Computed values

PBE gives orthorhombic perovskite LaCrO3 (spin-restricted) a lattice constant a of 5.424 Å, a lattice constant b of 7.756 Å, a lattice constant c of 5.471 Å, a density of 6.894 g/cm³ and a mean distance to the nearest neighbour of 2.043 Å. In experiments on LaCrO3 (perovskite, Pnma), a = 3.874 Å (on the paper's own axes) and the density is 6.74 g/cm³.
PBE predicts that Pb4Se3S (Pm-3m) has a lattice constant a of 6.173 Å, a density of 7.750 g/cm³ and a mean distance to the nearest neighbour of 3.086 Å.
PBEsol predicts that YInGa$_{2}$N$_{4}$ (Pmmm, orthorhombic) (at 5 GPa) has a lattice constant a of 3.200 Å, a lattice constant b of 4.551 Å, a lattice constant c of 6.298 Å, a density of 7.227 g/cm³, a mean distance to the nearest neighbour of 2.235 Å and a shortest distance from Y to its first shell of neighbours of 2.275 Å.
PBEsol gives Li2SO4 (Cmcm) a lattice constant a of 5.469 Å, a lattice constant b of 8.135 Å, a lattice constant c of 6.103 Å, a density of 2.689 g/cm³ and a mean distance to the nearest neighbour of 1.632 Å. When Li2SO4 (α, monoclinic, P21/c) is measured, the density is 2.221 g/cm³ (293 K).
PBE+U predicts that Ca$_{2}$V$_{2}$CrO$_{8}$ (C2/m, monoclinic) has a lattice constant a of 11.30 Å, a lattice constant b of 5.926 Å, a lattice constant c of 5.136 Å and a β of the conventional cell of 111.2 °.
PBEsol predicts that Sb4Se2STe3 (Cm) has a lattice constant a of 18.32 Å, a lattice constant b of 4.170 Å, a lattice constant c of 7.414 Å, a density of 6.280 g/cm³, a mean distance to the nearest neighbour of 2.751 Å and a β of the conventional cell of 98.24 °.
PBEsol gives La$_{3}$AgAu$_{2}$O$_{6}$ (C2/m, monoclinic) a lattice constant a of 6.629 Å, a lattice constant b of 11.48 Å, a lattice constant c of 6.360 Å, a density of 7.426 g/cm³, a mean distance to the nearest neighbour of 2.100 Å and a β of the conventional cell of 110.4 °.
r²SCAN+D3(BJ) predicts that W$_{4}$S$_{3}$Se$_{5}$ (P3m1, trigonal) ((0001) plane strained biaxially by +1%) has a lattice constant a of 3.280 Å, a lattice constant c of 25.55 Å, a density of 8.552 g/cm³, a mean distance to the nearest neighbour of 2.486 Å, a shortest distance from S to its first shell of neighbours of 2.423 Å and a longest distance from S to its first shell of neighbours of 2.432 Å.
PBEsol gives VAlO3 (R32) (+1% uniaxial strain along [11-20]) a lattice constant a of 4.917 Å, a lattice constant c of 13.16 Å, a density of 4.522 g/cm³, a mean distance to the nearest neighbour of 1.915 Å, a shortest distance from V to its first shell of neighbours of 1.955 Å and a longest distance from V to its first shell of neighbours of 2.066 Å.
PBE+D3(BJ) gives TaNBr (P-3m1, trigonal) a lattice constant a of 3.207 Å, a lattice constant c of 23.36 Å, a density of 8.774 g/cm³, a mean distance to the nearest neighbour of 2.333 Å, a shortest distance from Br to its first shell of neighbours of 2.672 Å and a longest distance from Br to its first shell of neighbours of 3.207 Å.
PBE+U predicts that NiTlSbO4 (R-3) has a lattice constant a of 5.249 Å and a lattice constant c of 30.64 Å.
PBE predicts that Ti$_{2}$NbN$_{3}$ (P-3m1, trigonal) (under uniaxial strain of +0.75% in the [0001] direction) has a lattice constant a of 3.026 Å, a lattice constant c of 7.580 Å, a density of 6.372 g/cm³, a mean distance to the nearest neighbour of 2.138 Å, a shortest distance from Ti to its first shell of neighbours of 2.120 Å and a longest distance from Ti to its first shell of neighbours of 2.139 Å.